First-principles data

| Formula | Symmetry | Method | Shear modulus of elasticity [GPa] | Elastic modulus [GPa] |
|---|---|---|---|---|
| Co4Pt4Cu | C2/m, no. 12 | r²SCAN | 80 | 213 |
| Cu4SnSiTe6 | P1, no. 1 | r²SCAN+rVV10 | 25 | 67 |
| Y7ZnS5 | Cmcm, no. 63 | r²SCAN | 44 | 112 |
| yttrium dioxycarbonate | C2/c, no. 15 | r²SCAN | 66 | 171 |
| InAlTeO6 | P312, no. 149 | r²SCAN+rVV10 | 95 | 244 |
| Li5Nb8O16 | P-3m1, no. 164 | r²SCAN | 65 | 163 |
| KPd2 | Fd-3m, no. 227 | r²SCAN | 34 | 89 |
| MnTiV4O14 | P-3, no. 147 | r²SCAN+U | 29 | 66 |
| Zr5Ti7O24 | Pc, no. 7 | r²SCAN | 70 | 186 |
| Hf4PdAu | Cmmm, no. 65 | r²SCAN | 54 | 144 |
| Hf2ZrGe3 | Pnma, no. 62 | r²SCAN | 73 | 185 |
| BiTcO5 | P-1, no. 2 | r²SCAN+rVV10 | 11 | 27 |
| LaFeSi | P4/nmm, no. 129 | r²SCAN | 31 | 80 |
| Zn5Ga10Se12S8 | I-4, no. 82 | r²SCAN+rVV10 | 30 | 76 |
| nickel(II) dichromate | P-1, no. 2 | r²SCAN+U | 20 | 40 |
| Ba3Sr2Sc4NbO13 | P-1, no. 2 | r²SCAN | 64 | 163 |
| Ta2BC | Cmcm, no. 63 | GGA-PBEsol | 183 | 457 |
| Sc2Nb5C5 | P-1, no. 2 | r²SCAN | 125 | 310 |
| TiNb8Ga8Sb7 | P4mm, no. 99 | r²SCAN+rVV10 | 75 | 187 |
| ordered Hg0.25Zn0.75S | P63mc, no. 186 | r²SCAN+rVV10 | 27 | 73 |
| Zr3Sn2N2 | R-3m | r²SCAN | 88 | 217 |
| Gd3Sb5O12 | I-43m | r²SCAN | 45 | 110 |
| BaHf4N6 | P2/m, no. 10 | r²SCAN | 78 | 200 |
| WMo2C3 | P4/mmm | r²SCAN | 124 | 326 |